Simulation summary

GaN, Ca_{Ga}–Vac_{Ga} center, spin-polarized, total moment 0 μB at charge state 0 and 1 μB at charge state -1 by DD-r2SCAN → charge-state transition level (0/-) referenced to the VBM 1.86 eV, charge-state transition level (0/-) under the CBM 1.83 eV
hydroxyl-covered MgO(111) with a starting bridging OH coverage of 13.1 nm⁻², after HCl adsorption to 4.4 nm⁻², removal of one surface atom as MgCl2(g), 0.92 nm² surface cell by RPBE//r2SCAN+rVV10 (remark: not checked against measurements; a rebuilt layer, which a real surface needn't reach; an upper bound) → lowest removal energy found among the sites, with any ligands supplied by the surface 1.89 eV
SiF4 adsorbed on hydroxylated monoclinic HfO2(001), with 7.6 bridging OH per nm², coverage 0.95 per nm², intact by r2SCAN+rVV10 (remark: not checked against measurements) → E_ads (negative for stable adsorption) -1.53 eV
pristine Mo(110), gain peak (mostly the bend of NH bonded to C and two Mo) in the infrared difference spectrum (after less before, reacting groups only, field normal to the surface, 20 cm-1 line width) of the step aniline → NHPh* + H* (aniline dissociates at a bond to H), cell area 1.1 nm² by r2SCAN+rVV10 (remark: not checked against measurements; the product may have lower forms) → gain in integrated IR intensity per cell, taken as that of one line of matching height 1.8 km/mol
gaseous Mo((CH3)3CNH)I3 by r2SCAN-D4//ωB97X-D3(BJ) (remark: the singlet is spin-contaminated, so the true gap may be twice this) → relative energy of the singlet (triplet taken as zero) 35.7 kJ mol⁻¹
aqueous equilibrium [Sb(OH)3] + Br⁻ + H⁺ ⇌ [SbBr(OH)2(H2O)] by r2SCAN-D4/SMD//B3LYP-D4 with no outer waters and a literature proton hydration energy (remark: not checked against measurements, and ωB97M-V/SMD's mean absolute error on binding constants is 9.3 log units) → base-10 logarithm of the equilibrium constant at 25 °C 5.2
clean rhodium (111) surface, ordered monolayer of the amine C8H19N (R-NH2 → RNH2*, R = octyl), areal density 4.02 nm⁻², 1-molecule supercell by BEEF-vdW on rev-vdW-DF2 geometries (remark: not checked against measurements) → ΔE_rxn per molecule (vs uncoated surface + gas, negative if favourable) -1.13 eV, bare-substrate work function 5.35 eV
wurtzite ZnO (space group P63mc), Ta on Zn's site, in its lowest form at each charge by HSE (remark: not checked against measurements) → minimum eigenvalue of the elastic dipole tensor P(q = +3), electron chemical potential at the VBM (positive for a defect that expands the host) 12.8 eV, second-largest principal value of the elastic dipole tensor P_ij at q = +3 with the Fermi level at the valence band edge (positive sign for expansion) 20.0 eV, P_1 in the +3 charge state for E_F = E_v (elastic dipole principal values ordered P_1 ≥ P_2 ≥ P_3, positive for dilatation of the crystal) 20.0 eV
amorphous Ga-Zn-O with Ga:Zn = 1:2, Zn atom (bonded to 4 O; 3.61 Å from the defect) at an O vacancy (charge +2; the missing O was bonded to 1 Ga and 3 Zn; nearest metals Zn at 2.3 Å, Zn at 2.4 Å, Zn at 2.7 Å, Ga at 3.0 Å and Ga at 3.5 Å) by LAK on r2SCAN geometries (remark: such values missed their lab check; a learned potential made the glass) → C_Q(⁶⁷Zn) 3.2 MHz
monoclinic ZrO2 (space group P21/c), Ru_{Zr}, charge 0, spin 1, about C1 symmetry, nucleus: O with 1 Ru at 1.89 Å and 2 Zr at 2.11 to 2.21 Å, 1.89 Å from the atom with the most spin by HSE → principal component of A(¹⁷O) with the smallest absolute value 8.82 MHz, oxygen-17 hyperfine interaction tensor eigenvalue with the middle absolute value -9.81 MHz, oxygen-17 hyperfine interaction tensor eigenvalue farthest from zero -17.8 MHz, core-polarization contribution to the ¹⁷O isotropic hyperfine coupling constant 10.5 MHz
gas-phase silylation Ir(EtCp)(CO)2 + SiH4 → Ir(SiH3)(CO)2 + EtCpH, EtCpH: 1-ethylcyclopentadiene by ωB97X-D3(BJ) → entropy of reaction at 298 K and 1 bar 53.6 J/(mol K), ZPE correction to ΔH_rxn 5.1 kJ mol⁻¹
beta-Ga2O3 (space group C2/m), Pd on Ga's site, on the Ga site with 6 O neighbours at a mean 2.00 Å, net spin 1 μB at charge 0 and 2 μB at charge -1 by DD-r2SCAN (remark: the host also self-traps holes; such values missed their lab check) → 0 K emission peak width (FWHM) for capture of a VBM hole by the -1 charge state 0.57 eV
antipolar Pbca Hf0.5Zr0.5O2 co-doped with 6.25% La on the cation sublattice and 3.12% Cl on the anion sublattice, unstressed, disorder represented by a single Hf15Zr15La2O62Cl2 quasirandom cell by DFT-LDA (remark: not checked against measurements) → total energy difference with respect to the polar Pca2_1 polymorph -17.8 meV per formula unit
amorphous multicomponent oxide with In, Ga and Zn cations in a mole ratio of 3:2:1, O atom (bonded to 3 In and 1 Zn; 2.88 Å from the defect) at an O vacancy holding two H (charge +2; as one H on metal and a hydroxyl; the missing O was bonded to 2 In, 1 Ga and 1 Zn; nearest metals Zn at 1.8 Å, Ga at 1.9 Å, In at 2.8 Å, In at 2.8 Å and In at 3.2 Å) by r²SCAN (remark: such values missed their lab check; a learned potential made the glass; the sign means little, as η is near 1) → nuclear quadrupole coupling constant C_Q of ¹⁷O 1.90 MHz, electric field gradient asymmetry parameter 0.90
Ru(CH3)Cl(CO)3 + H → RuCl(CO)3 + CH4 reaction with all species adsorbed on Al/Ru-terminated RuAl(110) by harmonic transition-state theory on optB88-vdW//rev-vdW-DF2 (remark: the same calculation in rev-vdW-DF2 missed its lab check on barriers; a much lower path may exist) → log10 of the forward rate constant in site⁻¹ s⁻¹ at 200 °C and unit coverages -3.9, log10 of the forward rate constant in site⁻¹ s⁻¹ at 300 °C and unit coverages -0.7, log10 of the forward rate constant in site⁻¹ s⁻¹ at 400 °C and unit coverages 1.5, log10 of the reverse rate coefficient in s⁻¹ per surface site at 300 °C, for unit coverages of the reacting species -2.0
hexagonal La2O3 (space group P-3m1), Al on La's site next to a vacancy of O, charge 0, at a 4-fold site of O, C1 but nearly Cs symmetry by RPBE at r2SCAN's lattice → average distance between the defect Al atom and 3 neighboring O atoms 1.877 Å
α-cristobalite SiO2(101) with 4.9 single silanols per nm², band of the torsion of OH bonded to Hf (mixed with the skeletal bend at Hf bonded to Cl and four O; the lower in wavenumber of 2 such; one mode per cell) at the reacting site before the step O-HfCl(OH)2* + H2O → O-Hf(OH)3* + HCl (earlier: HfCl4 binds at O-H and loses Cl as HCl, then H2O replaces the grafted group's Cl with OH, releasing HCl (twice)), 1.6 nm² cell by rev-vdW-DF2 (remark: not checked against measurements; less sure, as it couples to atoms that were held) → IR intensity per cell with the field normal to the surface 41 km/mol
Ta at the coincidence interface of Ir(111) with Ta-terminated WC-type TaN(0001), one solute atom per 1.02 nm², matched at 16:13 surface cells, rotated by 13.9°, TaN strained by 2.7% and 2.7% by GGA-PBEsol (remark: the same calculation in r2SCAN missed its lab check; an idealized interface, with no sites tried inside the TaN; the conductor would break within itself first) → free-surface minus interface segregation energy per solute atom (Rice-Wang, negative = embrittling), with the solute on the TaN fracture surface 3.49 eV
elementary step CHCHCCHC* → CHCHCCH* + C* on an Mo/Si-terminated tetragonal MoSi2(110) slab by RPBE//rev-vdW-DF2 → transition-state energy relative to the adsorbed reactant 1.36 eV
Si/Ti-terminated TiSi(210) with one Si atom 3.4 Å below the surface replaced by W, axes b < c < a by RPBE on rescaled rev-vdW-DF2 geometries (remark: the same calculation in rev-vdW-DF2 missed its lab check on pure metals) → formation energy of substitutional W on the Si site (referenced to the elemental solids) 3.05 eV, E_segr from a like site at 5.0 Å depth to this site (negative if exothermic) -0.07 eV
Si–O bond cleavage in SiF3-OSiH3 (a cluster model of SiO2) by HF2⁻ in aqueous solution, 1 additional explicit water molecule(s), etchant 1 mol/L, associative pathway by ωB97M-V/SMD//B3LYP-D4 (remark: this method missed its lab check; with so few waters the separated reactants lie too high, so the etchant seems too reactive) → E_el(INT1, adduct) − E_el(separated reactants) -85.2 kJ mol⁻¹, electronic energy of TS2 (Si–O bond formation) relative to separated reactants -63.7 kJ mol⁻¹, INT2 (adduct) electronic energy relative to infinitely separated reactants -84.5 kJ mol⁻¹, electronic energy of the third transition state relative to the separated reactants, Si-O breaks and 2 H transfers -63.3 kJ mol⁻¹, electronic energy of the exit-channel complex relative to the separated-reactant asymptote -109.4 kJ mol⁻¹
Zr (space group P63/mmc), interstitial Be diffusion by RPBE on r2SCAN geometries (remark: not checked against measurements) → highest saddle-point energy along the Be diffusion path relative to bulk Be 2.04 eV
Si(100)-p(2×2) (clean, buckled dimers), C atom (bonded to 3 H and C; one of 6 alike) of intact adsorbed SiH2(NHtBu)2, surface concentration Γ = 0.42 nm⁻² by HSE06 ΔSCF on r2SCAN+rVV10 geometries (remark: its lab check passed, but had no case like this; at best metastable, as a reacted form is lower) → binding energy E_b of the carbon 1s level with respect to the vacuum level of the surface without adsorbates (calibrated to one measured line) 289.62 eV
a-Zn2SiO4, reaction Zn-O + HCl → Zn-Cl + H-O of one molecule with one Zn-O bond, single Zn–O bond (1.92 Å) chosen for low TS and product energies, attacked Zn with 4 O neighbours, leaving O with 1 Si and 2 Zn neighbours at angles of 94° and 153° to the bond by r2SCAN+rVV10 (remark: this method missed its lab check on reaction energies; a learned potential made the glass; other bonds change too; the search is unsure in glasses with a metal; the molecule splits at another bond first; the attacked bond doesn't fully break; counted from a lower form of the glass) → Gibbs energy of reaction Δ_rG (25 °C, all partial pressures 1 bar) -1.60 eV, Gibbs energy of reaction Δ_rG (400 °C, all partial pressures 1 bar) -1.00 eV, Gibbs energy of reaction Δ_rG (900 °C, all partial pressures 1 bar) -0.22 eV
amorphous Ga-Zn oxide (Ga:Zn = 2:1), O atom (bonded to 2 Ga and 1 Zn; to 2 Ga and 2 Zn without the defect; 3.72 Å from the defect) at an O vacancy (charge +2; the missing O was bonded to 2 Ga and 1 Zn; nearest metals Zn at 2.4 Å, Ga at 2.5 Å, Ga at 2.8 Å, Ga at 2.9 Å and Zn at 3.3 Å) by r²SCAN (remark: such values missed their lab check; a learned potential made the glass; the sign means little, as η is near 1) → nuclear quadrupole coupling constant C_Q of ¹⁷O -6.40 MHz, electric field gradient asymmetry parameter 0.94
O-deficient orthorhombic Pca2_1 Hf0.5Zr0.5O2 with uncompensated vacancies on 3.12% of the O sites, Hf16Zr16O62 SQS (one configuration), (001) film, in-plane strain -2% biaxial, single domain, long axis labelled 1, polarization axis labelled 3 with its sense taken from the fluorite parent by r2SCAN+rVV10 (remark: not checked against measurements) → piezoelectric tensor element e33 -1.28 C m⁻², piezoelectric tensor element e31 -0.85 C m⁻², piezoelectric tensor element e32 -1.67 C m⁻², piezoelectric tensor element e15 -0.05 C m⁻², piezoelectric tensor element e24 0.81 C m⁻²
B at the Σ13(510)[001] symmetric tilt GB in bcc W, interstitially segregated, 3.91 solute atoms per square nanometre by LAK + Landauer transport (remark: the same calculation in r2SCAN missed its lab check on pure metals' clean boundaries; may not be converged) → additional specific resistance due to the solute 0.159 fΩ m², resistance–area product (RA) 1.02 fΩ m², R̄ 44.1 %, Landauer conductance per unit area 0.4342 ×10¹⁵ S/m²
C (space group Fd-3m), Be_{C}–Vac_{C} center, charge -3, spin 1/2, about Cs symmetry, nucleus: C with 4 C at 1.49 to 1.55 Å, 1.49 Å from the atom with the most spin, mean of 2 alike by r2SCAN on HSE06 geometries (remark: in a test radical the isotropic part was over 25% off the all-electron value) → carbon-13 contact hyperfine coupling -12.2 MHz, ¹³C anisotropic hyperfine parameter b (A∥ = a + 2b) 0.79 MHz
amorphous InGaZnO4 with 6.9 OH per nm², band of the twist of SiH2 bonded to N and O (one mode per cell) at the reacting site before the step O-SiH2(NEt2)* + H2O → O-SiH2(OH)* + HNEt2 (earlier: SiH2(NEt2)2 binds at O-H and loses NEt2 as HNEt2), 1.2 nm² cell by GGA-PBEsol (remark: not checked against measurements; one small patch, and a learned potential made the glass; rough, from few k-points) → sum of the two in-plane components of the infrared intensity per cell 110 km/mol
zinc-blende GaAs (space group F-43m), N on As's site next to Sn on Ga's site, charge 0, spin 1/2, about C3v symmetry, nucleus: Ga with 1 N at 2.03 Å and 3 As at 2.47 to 2.52 Å, 2.03 Å from the atom with the most spin, mean of 3 alike by r2SCAN on HSE06 geometries (remark: a mean over unlike nuclei or directions) → ∫(ρ↑ − ρ↓) dV over the atom's Voronoi cell 0.017 electrons
amorphous multicomponent oxide with In, Ga and Zn cations in a mole ratio of 10:1:1, Ga atom (bonded to 4 O; 3.18 Å from the defect) at interstitial H (charge -1; as H on metal; nearest metals In at 1.8 Å, In at 2.8 Å, Zn at 2.9 Å, Ga at 3.2 Å and In at 3.2 Å) by LAK on r2SCAN geometries (remark: such values missed their lab check; a learned potential made the glass; usually not the lowest form at this charge; includes a lasting rearrangement of the glass) → ⁷¹Ga quadrupolar coupling constant C_Q -10.2 MHz
ZrB2 (space group P6/mmm), Hf migration by the vacancy mechanism, on Zr's site, paired with a vacancy of Zr by RPBE on r2SCAN geometries (remark: not checked against measurements; activation energies built on it missed their lab check) → E_m in the (001) plane 6.01 eV, upper limit on the migration energy for diffusion in all three dimensions 7.96 eV, E_saddle,max (solute hops) − E_min (solute–vacancy pair) 6.01 eV